DFT results

According to transition-state theory on optB88-vdW//r2SCAN+rVV10 (no better than guessing on published processes), the initial uptake of (benzene)(1,3-cyclohexadiene)ruthenium after the inhibitor bis(dimethylamino)dimethylsilane (100 Pa; a layer with a one-molecule gap in each cell wherever it stays, which leaves SiOCH with none) on bare Ru(0001) surface versus a methylated amorphous SiO2 surface used to model SiOCH, with 2.8 Si-CH3 and 1.4 OH per nm² (P_prec = 10 Pa) (remark: r2SCAN+rVV10 missed its lab check on sticking probabilities; first steps on ideal surfaces, not a film's selectivity; one patch of a glass that a learned potential made; the limits are for a further step that takes 1 s or no time; the slab may have a lower form; this approach missed its lab check on selectivity; uptake on Ru(0001) may be too high; uptake on SiOCH may be too low) has a lower limit of log10 of the uptake-rate ratio Ru(0001)/SiOCH at 150 °C of 7.2, a lower limit of log10 of the uptake-rate ratio Ru(0001)/SiOCH at 250 °C of 7.1, a lower limit of log10 of the uptake-rate ratio Ru(0001)/SiOCH at 350 °C of 6.9, an upper bound on log10 of the uptake-rate ratio, Ru(0001) to SiOCH, at 150 °C of 10.0, an upper bound on log10 of the uptake-rate ratio, Ru(0001) to SiOCH, at 250 °C of 11.8 and an upper bound on log10 of the uptake-rate ratio, Ru(0001) to SiOCH, at 350 °C of 13.1.